Calculated properties

When GaCl<sub>2</sub>I [P-1, triclinic] (P = 1 GPa) is calculated with rVV10, the volume per atom is 29 Å3/atom. We ran SevenNet-0 (machine-learned potential) on ordered Ba<sub>0.5</sub>Sr<sub>0.5</sub>TaNS<sub>2</sub> [No. 107] and found that its volume per atom is 21 Å3/atom. We ran DFT (r2SCAN) on LuSbO<sub>4</sub> [I4<sub>1</sub>/a, tetragonal] and found that its volume per atom is 12 Å3/atom. We ran WC on PdRuZr<sub>4</sub> [P4/mmm, tetragonal] and found that its volume per atom is 19 Å3/atom.